Within HSE06 defect energies in mass action, Al-doped 4H-SiC (10^18.5 cm⁻³) grown at 1750 °C with an anion share of 1 is found to have a log10 of the holes per cm³ of 17.41, a log10 of the compensating charge per cm³ of 13.08 and a supersaturation of -0.923 eV.